We ran DFT-PBEsol on a neutral titanium-on-zirconium antisite (4-fold site) in ordered Hf0.25Zr0.5Ti0.25O2 (#6) (24-atom simulation cell, with respect to the elemental phases) (remark: doubtful: it includes the strain energy of another functional's geometry) and found that its energy of formation is 1.50 eV.
We ran MS2 on bismuth substituting for germanium in beta-MoGe2 (1 out of 18) and found that its N(E) within ~0.4 eV of EF is 0.259 states/eV per atom.
When AlGa2F9 (aluminum gallium fluoride) (#164) is calculated with SevenNet-0 (machine-learned potential), the θD from elastic constants is 570.4 K.
We ran DFT-PBE on Sn substituting for Si in CrSi2 (P6422) (1 in 18) and found that its substitution energy is 2.62 eV.
We ran DFT-PBE on Ge substituting for Si (next to 4 Si and 4 Ti) in C49 TiSi2 (Cmcm) (12.5% Ge) and found that its unit-cell parameter a is 3.565 Å, its unit-cell edge length b is 13.67 Å, its unit-cell edge length c is 3.595 Å, its average of the 8 shortest interatomic distances from the doping site is 2.619 Å and its atomic volume change ΔΩ/Ω0 is 1.820 %.
When a nanosheet of CdI2-type MgBr2 (thickness of 2 layers) is calculated with DFT (LDA), the theoretical direct gap Eg,dir is 4.400 eV. Measurements on bulk MgBr2 (P-3m1) find a band gap of 8.2 eV.
When a neutral interstitial oxygen atom in rock-salt MgS (#225) (in the magnesium-rich limit, using a cell of 32 atoms) is calculated with DFT-r2SCAN (remark: doubtful), the energy of formation is -0.74 eV.
When the Sn2SiGe3(11-20) surface (#156) (4.2-Å-thick slab passivated with hydrogen) is calculated with PET-MAD-S 1.6 (machine-learned potential), the surface energy γ relative to the bulk crystal and gas-phase H2 is 0.412 J/m².
When BaLaBi (Imm2) is calculated with PET-OMAD-S (machine-learned potential), the atomic volume is 37.7 A^3/atom.
When the zinc-blende CdS(110) surface (14.5-Å-thick slab) is calculated with Stillinger-Weber (force field), the specific surface energy is 0.92 J/m².
When Sr substituting for Y in YCoGa5 (P4/mmm) (1 in 4) is calculated with DFT-PBEsol, the N(E) within ~0.4 eV of EF is 0.345 states/eV per atom.
We ran MACE-MPA-0 (machine-learned potential) on ordered Ba0.5Sr0.5TiO3 (#44) and found that its energy of mixing ΔE_mix (reference states: BaTiO3 and SrTiO3, both in space group Amm2) is 7.947 meV/atom.
When the trigonal Te(0001) surface (#152) (6.0-Å-thick slab) is calculated with DFT-PBE, the average nearest-neighbour interatomic distance is 3.100 Å, the distance between the top and bottom atomic planes of the slab is 3.352 Å and the min. internuclear distance is 3.100 Å.
We ran HSE06@PBE on a nanosheet of 1T-SnSSe (1-layer) (remark: doubtful) and found that its IP is 6.83 eV.
We ran DFT (LDA) on the ilmenite-type SnCdO3(0001) surface (14.8-Å-thick slab) and found that its electron affinity (EA) is 5.15 eV.
When BeZn5O6 (beryllium zinc oxide) (#157) is calculated with DFT-PBE, the unit-cell parameter a is 5.515 Å and the unit-cell edge length c is 5.151 Å.
When CuLiClBr (#156) is calculated with DFT-r2SCAN, the conduction-band effective mass is 0.34 m0.
When a nanosheet of BiSnSbTe4 (#166) (1-layer) is calculated with LAK (remark: doubtful: it includes the strain energy of another functional's geometry), the formation energy is -0.08 eV per atom.
When CsHClF (#46) is calculated with DFT-PBEsol, the unit-cell parameter a is 8.366 Å, the unit-cell edge length b is 6.862 Å and the unit-cell edge length c is 6.771 Å.
When a nanosheet of 1T-TaSe2 (#164) (1-layer) is calculated with PBE+D3(BJ), the N(E) within ~0.2 eV of EF is 0.608 states/eV per atom.
We ran AM05 on NbW3 intermetallic (#225) and found that its isotropic aggregate VP is 5.259 km/s, its polycrystalline shear wave velocity is 2.776 km/s and its θD from elastic constants is 366.9 K.
When bismuth substituting for selenium (site 2 of 2) in HgCd5Se2Te4 (#156) (1 out of 6) is calculated with DFT (LDA) (remark: doubtful), the net spin magnetic moment per cell is 0.000 Bohr magnetons and the maximum atom-resolved spin moment is 0.000 Bohr magnetons.
When the IrSbS(010) surface (#31) (9.8-Å-thick slab) is calculated with DFT (LDA), the average nearest-neighbour interatomic distance is 2.389 Å, the distance between the top and bottom atomic planes of the slab is 9.281 Å and the min. internuclear distance is 2.243 Å.
We ran PBE+D3(BJ) on a nanosheet of NbMoS4 (niobium molybdenum sulfide) (#8) (thickness of 2 layers) and found that its cleaving energy is 0.62 J/m².